DFT results

## triclinic C$_{11}$H$_{16}$BrClNOPt (P-1, No. 2)
r²SCAN+rVV10 results
electron mass (at 3° from b): 1.6 m_e
electron mass (at 20° from c): 20 m_e
electron mass (at 16° from the normal to the bc plane): 27 m_e

## rhombohedral cesium lithium iridium oxide CsLi$_{6}$IrO$_{6}$ (R-3m, No. 166)
DFT (r2SCAN) results
electron mass (in the ab plane): 11 m_e
electron mass (along c): 20 m_e